{"formula": "orthorhombic PbReO4I", "sg": "#31", "xc": "r2SCAN", "average partial charge on lead by Bader partitioning [e]": 1.37, "average partial charge on rhenium by Bader partitioning [e]": 2.95, "average partial charge on oxygen by Bader partitioning [e]": -0.95, "average partial charge on iodine by Bader partitioning [e]": -0.52}
{"formula": "tetragonal zirconium diarsenide", "sg": "#129", "xc": "r2SCAN", "average partial charge on zirconium by Bader partitioning [e]": 1.72, "average partial charge on arsenic by Bader partitioning [e]": -0.86}
{"formula": "hexagonal Y3Mg3RhAl2", "sg": "#189", "xc": "r2SCAN", "average partial charge on yttrium by Bader partitioning [e]": 1.48, "average partial charge on magnesium by Bader partitioning [e]": 1.35, "average partial charge on rhodium by Bader partitioning [e]": -3.53, "average partial charge on aluminum by Bader partitioning [e]": -2.49}
{"formula": "tetragonal Ag2Au", "sg": "#139", "xc": "r2SCAN", "average partial charge on silver by Bader partitioning [e]": 0.11, "average partial charge on gold by Bader partitioning [e]": -0.23}
{"formula": "trigonal TaMo3Ga2C2", "sg": "#156", "xc": "r2SCAN", "average partial charge on tantalum by Bader partitioning [e]": 1.34, "average partial charge on molybdenum by Bader partitioning [e]": 0.87, "average partial charge on gallium by Bader partitioning [e]": -0.36, "average partial charge on carbon by Bader partitioning [e]": -1.61}
{"formula": "tetragonal YMg7", "sg": "#139", "xc": "r2SCAN", "average partial charge on yttrium by Bader partitioning [e]": 0.99, "average partial charge on magnesium by Bader partitioning [e]": -0.14}
{"formula": "orthorhombic BaIr2In3", "sg": "#63", "xc": "r2SCAN", "average partial charge on barium by Bader partitioning [e]": 1.23, "average partial charge on iridium by Bader partitioning [e]": -1.12, "average partial charge on indium by Bader partitioning [e]": 0.33}
{"formula": "orthorhombic GdNi4Si", "sg": "#65", "xc": "r2SCAN", "average partial charge on gadolinium by Bader partitioning [e]": 1.56, "average partial charge on nickel by Bader partitioning [e]": -0.41, "average partial charge on silicon by Bader partitioning [e]": 0.06}
{"formula": "trigonal IrSCl", "sg": "#156", "xc": "r2SCAN+rVV10", "average partial charge on iridium by Bader partitioning [e]": 0.66, "average partial charge on sulfur by Bader partitioning [e]": -0.21, "average partial charge on chlorine by Bader partitioning [e]": -0.45}
{"formula": "orthorhombic LuNi", "sg": "#62", "xc": "r2SCAN", "average partial charge on lutetium by Bader partitioning [e]": 1.43, "average partial charge on nickel by Bader partitioning [e]": -1.43}
{"formula": "Rh5Ga4Ge", "sg": "P4/mmm", "xc": "r2SCAN", "average partial charge on rhodium by Bader partitioning [e]": -0.61, "average partial charge on gallium by Bader partitioning [e]": 0.66, "average partial charge on germanium by Bader partitioning [e]": 0.42}
{"formula": "monoclinic Tl2Cr3S6", "sg": "#12", "xc": "r2SCAN", "average partial charge on thallium by Bader partitioning [e]": 0.68, "average partial charge on chromium by Bader partitioning [e]": 1.41, "average partial charge on sulfur by Bader partitioning [e]": -0.93}